compound	symmetry	case	method	remark	result
bond scission of adsorbed CHCHCHCHC that gives CHCHCCHC* and H* on cobalt (0001)	-	-	rev-vdW-DF2	-	d(C–H) at the transition state for the bond being cleaved 1.63 Å; ν‡ (magnitude of the imaginary frequency, fixed slab) 816 cm-1; q_ads(TS), net Bader charge -1.28 e; zero-point vibrational energy correction to the forward reaction barrier -0.17 eV
amorphous HfO2 surface with an OH density of 6.7 nm⁻²	-	methoxo(methyl)bis(methylcyclopentadienyl)hafnium adsorbed on a full inhibitor layer of trimethoxy(propyl)silane (bound by Si(nPr)(OMe)3 + H* → SiC5H13O2* + CH4O; 2.5 per nm²), less one molecule per cell,, 1.19 nm² cell	transition-state theory on HSE06-D3(BJ)//r²SCAN+rVV10	not checked against measurements; one patch of a glass that a learned potential made; with estimated vibrations	molecular desorption activation energy from the local Arrhenius slope at 250 °C 1.10 eV; log10 of the molecular desorption rate constant in s⁻¹ at 150 °C 5.7; log10 of the molecular desorption rate constant in s⁻¹ at 250 °C 8.2; log10 of the molecular desorption rate constant in s⁻¹ at 350 °C 9.9
clean Si0.5Ge0.5(001)-2×1	-	band of the Si-H stretch of SiH bonded to two Ge and Si (one mode per cell) at the reacting site after the step GeH4(g) → GeH3* + H* (at the two atoms of one dimer (bare Si and bare Si)), 2.5 nm² cell	DFT (PBEsol)	the product may have lower forms	mean length of the bonds involved in the stretch 1.508 Å
amorphous indium gallium zinc oxide with an atomic ratio of In:Ga:Zn = 2:1:3	-	In atom (bonded to 6 O at 2.07 to 2.36 Å), defect-free, quenched sample 1	LAK on r²SCAN geometries	such values missed their lab check, which had only other elements; a learned potential made the glass	nuclear quadrupole interaction constant C_Q(¹¹⁵In) -220 MHz
reaction [Hf(OH)6]²⁻ + C4H6O6 ⇌ [Hf(C4H3O6)(OH)3(H2O)]²⁻ + 2 H2O in aqueous solution	-	ligand, in any protonation state: L-tartrate	ωB97M-V/SMD//B3LYP-D4 with no outer waters	not checked against measurements, and ωB97M-V/SMD's mean absolute error on binding constants is 8.1 log units	logarithmic equilibrium constant log K at 25 °C 22.8; ΔG° of reaction at 25 °C -130.2 kJ mol⁻¹
α-Al2O3	No. 167	lanthanum–vacancy complex (La_Al–V_O), charge 0, atom: O with 3 Al at 1.83 to 1.92 Å and 1 La at 2.58 Å, 2.6 Å from the defect	r²SCAN ΔSCF	such values missed their lab check	ΔBE(O 1s) vs. defect-free bulk -0.68 eV; initial-state term of ΔEB(O 1s) (defective minus perfect crystal) -0.54 eV; final-state term of the O 1s CLS (referenced to the defect-free bulk) -0.14 eV
cubic Sc2O3	-	substitutional aluminum impurity at the scandium site (Al_Sc), on the 8a site with 6 O neighbours at a mean 2.12 Å, with the pure elements as reservoirs	HSE06 hybrid DFT	a hybrid suits this metal reservoir poorly; not checked against measurements	formation energy ΔEf with the Fermi level at the center of the bandgap 2.17 eV; most stable charge state with the Fermi level at midgap 0.00 e; formation energy E_f of the defect with charge +2 for a Fermi level at the top of the valence band 1.13 eV; formation energy E_f of the defect with charge 0 for a Fermi level at the top of the valence band 2.17 eV
InGaZnO4 with an amorphous structure	-	O atom (neighbours Ga at 1.87 Å (which has 4 O), Zn at 1.93 Å (4 O), In at 2.08 Å (5 O); 2.76 Å from the defect) at an O vacancy (charge +2; the missing O was bonded to 2 In and 1 Zn; nearest metals Zn at 2.0 Å, In at 2.1 Å, In at 2.3 Å, Zn at 2.7 Å and Zn at 3.1 Å), 1 eV broadening, energy scale calibrated to ZnO's measured peak	LAK with a full core hole on r²SCAN geometries	not checked against measurements; a learned potential made the glass	O K-edge σ_abs at peak 1 of 3 1.01 Mb; σ_abs at O K-edge peak 2 of 3 0.91 Mb; absolute height of the 3rd of 3 oxygen K-edge absorption peaks 0.49 Mb
MgO	-	substitutional gold impurity at the magnesium site (Au_Mg), charge -1	r2SCAN meta-GGA	-	d_Au–O (6 nearest O) 2.34 Å; radial force constant kr between Au and each of its 6 nearest O neighbours 4.6 eV/Å²
Ru	No. 194	free-standing 0.94 nm diameter [10-10] nanowire, 24 atoms per repeat	PBEsol + non-self-consistent spin-orbit coupling on rescaled r²SCAN geometries	functionals differ widely on its moments	N(EF) 1.75 states/(eV atom)
4H-SiC	P63mc	interstitial H, in the lowest form on its migration path	HSE06 hybrid DFT	a rival form or path lies close; not checked against measurements	lowest of the three principal elastic dipole components, charge -1, Fermi level pinned to the VBM (positive = lattice dilation) 2.2 eV; elastic dipole P_mid (intermediate eigenvalue, positive for outward expansion of the crystal), charge -1, EF = VBM 2.2 eV; maximum principal elastic dipole, charge -1, EF − E_VBM = 0 (positive for expansion) 7.0 eV
aqueous species Ru(C7H6N2)(OH)(H2O)4²⁺	-	octahedral, doublet, ligand bound by 1 ring N, protonated at ring N; ligand, in any protonation state: benzimidazole	B3LYP-D4/C-PCM with 12 explicit outer waters	-	mean Ru–N_ring bond distance 2.035 Å; d_avg(Ru–OH) 1.963 Å; Ru–water bond distance (avg.) 2.101 Å; no. of H-bonds donated to outer H₂O 10; number of HOH···solute hydrogen bonds from the outer waters 2